First-principles data

crystal  theory  EGB [J m⁻²]  excess volume [angstrom]
a Σ17(530) grain boundary in Mo  r2SCAN  2.066  0.228